| Formula | Space group | Theory | Remark | Result |
|---|---|---|---|---|
| trigonal ZrBaCs$_2$S$_4$ | P$\bar{3}$m1, No. 164 | PET-OMat-S (machine-learned potential) | - | Hill-averaged shear modulus G$_H$ 11.73 GPa; E$_{VRH}$ 30.54 GPa; second-order elastic constant C$_{11}$ 42.68 GPa; second-order elastic constant C$_{12}$ 23.08 GPa; second-order elastic constant C$_{13}$ 13.47 GPa; second-order elastic constant C$_{33}$ 45.65 GPa |
| GdYV2O8 | I-4m2 | PBE+U | - | theoretical E$_{CBM}$ − E$_{VBM}$ over the mesh k-points only (may exceed the true E$_g$, taken as 0 if below 0.1 eV) 2.98 eV |
| monoclinic PtHfS$_4$ | P2/m, No. 10 | MACE-MPA-0+D3(BJ) (machine-learned potential) | - | Hill-averaged shear modulus G$_H$ 23.04 GPa; E$_{VRH}$ 59.86 GPa; Poisson's ratio ν$_H$ in the Hill approximation 0.299 |
| monoclinic GaB$_2$N$_3$ | C2/m, No. 12 | r²SCAN+rVV10 | doubtful | harmonic average of the effective mass of holes over crystal directions 0.794 mₑ |